Simulation summary

Q: What does r2SCAN ΔSCF on r2SCAN+rVV10 geometries give for a surface N atom (bonded to H and Si, and to Si of the adsorbate; donating an H bond to N; 0.1 Å above the adsorbate-free surface's top heavy atom) beside the adsorbed product of the step N-H* + SiH(NMe2)3 → N-SiH(NMe2)2* + HNMe2 on β-Si3N4(0001) with 6.0 NH2 and 6.0 NH per nm² (coverage 0.67 per nm²) (remark: its lab check passed, but had no case like this; the product may have lower forms)?
A: The binding energy Eb of the nitrogen 1s level with respect to the vacuum level of the surface without adsorbates (calibrated to one measured line) is 401.41 eV, the XPS chemical shift of N 1s from the substrate component is 0.99 eV, the ΔBE_initial(N 1s) vs. substrate peak is 0.56 eV and the screening component of the substrate-referenced nitrogen 1s binding-energy shift is 0.43 eV.

Q: What does RPBE ΔSCF on r2SCAN+rVV10 geometries give for an N atom (bonded to 2 C and Sn; one of 2 alike) of intact adsorbed Sn(NMe2)4 on bare Mo(110) (coverage 0.89 per nm²) (remark: its lab check passed, but had no case like this; at best metastable, as a reacted form is lower)?
A: The binding energy of the N 1s photoemission line (zero at the Fermi level, calibrated using one measured line) is 397.64 eV.

Q: What does PBEsol ΔSCF on r2SCAN+rVV10 geometries give for an N atom (bonded to 2 C and Si, and to Al of the surface; one of 2 alike) of intact adsorbed SiH(NMe2)3 on bare α-Al2O3(0001) (coverage 0.73 per nm²) (remark: its lab check passed, but had no case like this)?
A: The binding energy Eb of the nitrogen 1s level with respect to the vacuum level of the surface without adsorbates (calibrated to one measured line) is 405.50 eV.

Task: estimate the r2SCAN ΔSCF on r2SCAN+rVV10 geometries result for a surface N atom (bonded to 2 H and Al, and to Mo of the adsorbate; accepting an H bond from N, donating 2 H bonds to N; 0.2 Å above the adsorbate-free surface's top heavy atom) beside intact adsorbed MoO2Cl2 on NH₂/NH₃-terminated AlN(0001) (3:1, one adsorbate on each top Al atom) (at a coverage of 1.00/nm²) (remark: its lab check passed, but had no case like this; the slab has an unscreened polarization field; the slab's own field lowers the top's lines by roughly 0.55 eV against the substrate's).
Answer: binding energy Eb of the nitrogen 1s level with respect to the vacuum level of the surface without adsorbates (calibrated to one measured line) 401.82 eV, XPS chemical shift of N 1s from the substrate component 1.12 eV and ΔBE_initial(N 1s) vs. substrate peak 0.82 eV

Task: estimate the RPBE ΔSCF on r2SCAN+rVV10 geometries result for an N atom (in C2H6N; bonded to 2 C, and to Ru of the surface) of reacted W(NtBu)2(NMe2)2 (split into C10H24N3W (on Ru) and C2H6N (on Ru)) on bare (0001)-oriented ruthenium surface (at a coverage of 0.63/nm²) (remark: its lab check passed, but had no case like this; other products may be lower).
Answer: binding energy of the N 1s photoemission line (zero at the Fermi level, calibrated using one measured line) 397.47 eV

Q: What does r2SCAN ΔSCF on r2SCAN+rVV10 geometries give for an N atom (bonded to 2 C and Si, and to Zr of the surface) of intact adsorbed SiMe3(NMe2) on bare monoclinic ZrO2(-111) (coverage 0.75 per nm²) (remark: its lab check passed, but had no case like this)?
A: The binding energy Eb of the nitrogen 1s level with respect to the vacuum level of the surface without adsorbates (calibrated to one measured line) is 404.21 eV.

Q: What does PBEsol ΔSCF on r2SCAN+rVV10 geometries give for an N atom (bonded to H and 2 Si, and to Si of the surface) of intact adsorbed SiMe3(NHSiMe3) on bare Si(100) slab with p(2×2) dimer buckling (at a coverage of 0.85/nm²) (remark: its lab check passed, but had no case like this; at best metastable, as a reacted form is lower)?
A: The binding energy Eb of the nitrogen 1s level with respect to the vacuum level of the surface without adsorbates (calibrated to one measured line) is 404.47 eV.

Q: What does LAK ΔSCF on r2SCAN geometries give for an N atom (bonded to 5 Ti at 2.12 to 2.27 Å and 1 Zr at 2.27 Å; in the electrode's outer plane) in a stack of TiN(001)/m-ZrO₂(010)/TiN(001) stack (remark: atoms' shifts narrowly missed their lab check; one small model of the interface; the stack has a lower, rebuilt form; the stack's own moments are left out)?
A: The nitrogen 1s photoelectron binding energy Eb below the Fermi level, calibrated to one experimental reference line is 396.92 eV and the N 1s chemical shift from the mean binding energy in the electrode interior is -0.04 eV.

Q: What does PBEsol ΔSCF on r2SCAN+rVV10 geometries give for an N atom (in a molecule with no bond to the surface; bonded to H, C and N; donating an H bond to O) of intact adsorbed 1,2,4-triazole on amorphous SiO2 with 4.1 OH per nm² (coverage 0.69 per nm²) (remark: its lab check passed, but had no case like this; one small patch, and a learned potential made the glass; the surface is metastable, as it has a lower form)?
A: The binding energy Eb of the nitrogen 1s level with respect to the vacuum level of the surface without adsorbates (calibrated to one measured line) is 407.38 eV.

Q: What does RPBE ΔSCF on r2SCAN+rVV10 geometries give for an N atom (bonded to 2 C and Ta; N-C 1.45 Å, N-Ta 1.98 Å) of gaseous pentakis(dimethylamido)tantalum (Ta(NMe2)5) (isolated molecule) (remark: its lab check passed, but lacked some of these elements)?
A: The N 1s binding energy (referenced to the vacuum level, calibrated to one measured line) is 403.24 eV and the N 1s BE shift from N with 3 bonded H neighbors in NH₃ vapor is -2.28 eV.

Q: What does r2SCAN ΔSCF on r2SCAN+rVV10 geometries give for an N atom (bonded to 2 H and C, and to Cu of the surface) of intact adsorbed BuNH2 on bare (111)-oriented copper surface (at a coverage of 1.14/nm²) (remark: its lab check passed, but had no case like this)?
A: The binding energy of the N 1s photoemission line (zero at the Fermi level, calibrated using one measured line) is 399.77 eV.

Task: estimate the HSE06 ΔSCF on r2SCAN+rVV10 geometries result for an N atom (bonded to H, C and Si, and to Hf of the surface; one of 2 alike) of intact adsorbed SiH2(NHtBu)2 on hydroxylated monoclinic HfO₂ (1̄11) facet with 2.3 terminal OH and 2.3 μ-OH groups per nm² (at a coverage of 0.76/nm²) (remark: its lab check passed, but had no case like this).
Answer: binding energy Eb of the nitrogen 1s level with respect to the vacuum level of the surface without adsorbates (calibrated to one measured line) 402.76 eV

Task: estimate the PBEsol ΔSCF on r2SCAN geometries result for an N atom (bonded to 5 Ti at 2.08 to 2.13 Å; 3.2 Å from the defect's centre; in the electrode's outer plane) at Cl on O's site (2.3 Å into the amorphous HfO2 from the electrode's outer plane) in a stack of amorphous HfO₂ capacitor with TiN(001) electrodes and 5.2 excess O atoms per nm² (remark: atoms' shifts narrowly missed their lab check; one small model of the interface; the stack has a lower, rebuilt form).
Answer: nitrogen 1s photoelectron binding energy Eb below the Fermi level, calibrated to one experimental reference line 396.87 eV, N 1s binding energy shift with respect to the average peak position within the electrode without the defect -0.62 eV, ΔE_init(N 1s) relative to the mean binding energy inside the electrode of the defect-free cell -0.52 eV and final-state (FS) part of the nitrogen 1s photoemission shift from the average line inside the electrode before the defect is introduced -0.10 eV

Q: What does r2SCAN ΔSCF on r2SCAN+rVV10 geometries give for a surface N atom (bonded to 5 Ti, and to Ga of the adsorbate; 0.1 Å above the adsorbate-free surface's top heavy atom) beside intact adsorbed GaEt3 on clean TiN(100) (at a coverage of 0.86/nm²) (remark: its lab check passed, but had no case like this)?
A: The binding energy of the N 1s photoemission line (zero at the Fermi level, calibrated using one measured line) is 397.18 eV, the XPS chemical shift of N 1s from the substrate component is -0.04 eV, the ΔBE_initial(N 1s) vs. substrate peak is 0.00 eV and the screening component of the substrate-referenced nitrogen 1s binding-energy shift is -0.04 eV.

Task: estimate the RPBE ΔSCF on r2SCAN+rVV10 geometries result for an N atom (bonded to 2 C and Zr) of intact adsorbed Zr(NEtMe)4 on adsorbate-free CoSi₂(111) cut to expose an intact Si-Co-Si sandwich layer (at a coverage of 0.91/nm²) (remark: its lab check passed, but had no case like this; the hole is probably overscreened in this small cell).
Answer: binding energy of the N 1s photoemission line (zero at the Fermi level, calibrated using one measured line) 397.97 eV

Task: estimate the r2SCAN ΔSCF result for an N atom (bonded to 4 Ti at 1.85 to 2.43 Å; 2.2 Å from the defect's centre; 0.4 Å into the electrode from the electrode's outer plane that the polarization points towards) at interstitial O (2.6 Å into the electrode from the electrode's outer plane that the polarization points towards) in a stack of TiN(111)–orthorhombic Hf₀.₅Zr₀.₅O₂–TiN(111) sandwich structure with its oxygen content raised by 5.6 atoms/nm² (remark: atoms' shifts narrowly missed their lab check; one small model of the interface; the oxide has a head-to-head domain wall).
Answer: nitrogen 1s photoelectron binding energy Eb below the Fermi level, calibrated to one experimental reference line 396.22 eV and N 1s binding energy shift with respect to the average peak position within the electrode without the defect -0.76 eV